DFT results

r2SCAN run on YScAlN3 [P3m1], (11-20) surface, 9.5 Å film finished: theoretical minimum direct band gap = 1.637 eV